{"compound": "hydroxyl-covered (0001) face of alpha-Al2O3 with 15.3 bridged OH groups/nm²", "system": "band of the O-H stretch of hydrogen-bonded OH bonded to two Al (the 2nd highest in wavenumber of 4 such; 3 modes per cell) at the reacting site before the step O-H* + O-MoF5* → (O)2MoF4* + HF (earlier: MoF6 binds at O-H and loses F as HF), cell area 1.4 nm²", "method": "GGA-PBEsol", "mean length of the stretching bonds [Å]": 0.975}
{"compound": "clean GaN(0001)-2×2 with Ga adatoms", "system": "band of the Ga-H stretch of GaH bonded to three N (one mode per cell) at the reacting site after the step H2(g) → H* + H* (at an adatom and the nearest rest atom (bare Ga and bare Ga)), cell area 1.0 nm²", "method": "GGA-PBEsol", "remark": "the product may have lower forms", "mean length of the stretching bonds [Å]": 1.557}
{"compound": "H-terminated Si(110) (apart from the reaction site)", "system": "band of the Si-H stretch of SiH bonded to three Si (2 modes per cell) at the reacting site after the step Cl* + H* → HCl(g) (at two bonded surface atoms (Si-Cl and Ge-H)), cell area 1.3 nm²", "method": "r2SCAN+rVV10", "remark": "the product may have lower forms", "mean length of the stretching bonds [Å]": 1.496, "Cartesian force constant between the bond's two atoms (along the bond) [eV/Å²]": 15.7}
{"compound": "α-cristobalite SiO2(101) with 4.9 single silanols per nm²", "system": "band of the C-C stretch of CH bonded to two C and Hf (mixed with the rock of CH3 bonded to N; skeletal bend at Hf bonded to five C, two N and O; the lower in wavenumber of 2 such; one mode per cell) at the reacting site before the step O-Hf(C5H5)(NMe2)2* → O-HfH(C5H5)(NMe2)* + MeN=CH2 (earlier: HfCp(NMe2)3 binds at O-H and loses NMe2 as HNMe2), 1.6 nm² cell", "method": "GGA-PBEsol", "mean length of the stretching bonds [Å]": 1.419}
{"compound": "hydroxylated (-111) surface of monoclinic HfO2 with 2.3 terminal OH/nm² and 2.3 bridging OH/nm²", "system": "band of the C-H stretch of CH bonded to two C (5 modes per cell) at the reacting site after the step OH* + aniline → NHPh* + H2O, cell area 1.3 nm²", "method": "rev-vdW-DF2", "remark": "the product may have lower forms", "mean length of the stretching bonds [Å]": 1.094}
{"compound": "a-Si2N2O with NH2, OH and NH surface densities of 1.7, 3.4 and 3.4 nm⁻²", "system": "band of the Si-O stretch of OH bonded to Si (the lower in wavenumber of 2 such; 2 modes per cell), cell area 1.2 nm²", "method": "r2SCAN+rVV10", "remark": "one small patch, and a learned potential made the glass", "mean length of the stretching bonds [Å]": 1.636, "Cartesian force constant between the bond's two atoms (along the bond) [eV/Å²]": 25.5, "share of the named motion in the band [%]": 51}
{"compound": "AlN(10-10) surface with each top-layer Al capped by one NH2 and each top-layer N by one H", "system": "band of the symmetric N-C stretch of CH3 bonded to N (mixed with the rock of CH3 bonded to N; 3 modes per cell) at the reacting site after the step N-H* + Hf(NMe2)4 → N-Hf(NMe2)3* + HNMe2, cell area 0.9 nm²", "method": "r2SCAN+rVV10", "remark": "the product may have lower forms", "mean length of the stretching bonds [Å]": 1.448}
{"compound": "(2×1)-reconstructed Ge(100) surface with each dimer atom capped by a single H", "system": "band of the Ge-H stretch of GeH bonded to three Ge (4 modes per cell) at the reacting site after the step Ge-H* + Hf(NEtMe)4 → Ge-Hf(NEtMe)3* + HNEtMe, cell area 1.3 nm²", "method": "r2SCAN+rVV10", "remark": "the product may have lower forms", "mean length of the stretching bonds [Å]": 1.546, "Cartesian force constant between the bond's two atoms (along the bond) [eV/Å²]": 14.6}
{"compound": "(0001)-oriented β-Si3N4 with 6.0 NH2 and 6.0 NH surface species per nm²", "system": "band of the antisymmetric Si-C stretch of CH3 bonded to Si (mixed with the rock of CH3 bonded to Si; skeletal bend at Si bonded to two C, Cl and N; one mode per cell) at the reacting site after the step N-H* + SiMe3Cl → N-SiMe2Cl* + CH4, cell area 1.5 nm²", "method": "rev-vdW-DF2", "remark": "the product may have lower forms", "mean length of the stretching bonds [Å]": 1.870}
{"compound": "hydroxylated bixbyite In2O3(111), with 3.4 bridging OH per nm²", "system": "band of the symmetric Si-C stretch of CH3 bonded to Si (one mode per cell) at the reacting site after the step O-H* + SiMe3(NMe2) → O-SiMe3* + HNMe2, 1.8 nm² cell", "method": "rev-vdW-DF2", "remark": "the product may have lower forms", "mean length of the stretching bonds [Å]": 1.884}